First-principles data

compound  space group  system  theory  remark  result
La3Pt2NiZnSn2  #38  (0 1 0) facet, film thickness 12.9 Å  MACE-MPA-0 (machine-learned potential)  -  surface energy 0.86 J/m2
Lu2Ti2O7 (lutetium dititanate)  #12  hafnium-for-lutetium substitution, substitution level 1/6  PBE0  -  computed widest gap near the Fermi level 4.111 eV; computed gap between filled and empty levels 1.637 eV; net spin moment of the cell 1 μB; largest spin moment on one atom 0.329 μB
Hf3InN  #63  tin-for-indium substitution, substitution level 1/6  DFT-r2SCAN  -  lattice constant a 3.335 Å; lattice constant b 11.74 Å; lattice constant c 9.027 Å; mean distance from the doped site to its 11 nearest neighbours 3.082 Å; change in volume per atom -0.153 %
LaMnFeSi2  #119  -  DFT-HSE06  -  computed band gap 0.00 eV
FePd6Zn5  #12  neutral helium interstitial defect, 24-atom supercell, referenced to the pure elements  DFT-r2SCAN  -  defect formation energy 3.84 eV
Mg5Ag4Zn  #123  (1 1 0) facet, film thickness 9.4 Å  DFT-PBEsol  -  surface energy 0.93 J/m2
Mn5Al  #65  (1 0 0) facet, film thickness 5.8 Å  DFT-PBEsol  doubtful  mean distance to the nearest neighbour 2.369 Å; distance between the film's outermost nuclei 4.513 Å; shortest distance between two atoms 2.288 Å
ecandrewsite (zinc metatitanate)  -  vanadium-for-zinc substitution, 12.5% V doping  DFT (LDA)  -  net spin moment of the cell 3 μB; largest spin moment on one atom 2.579 μB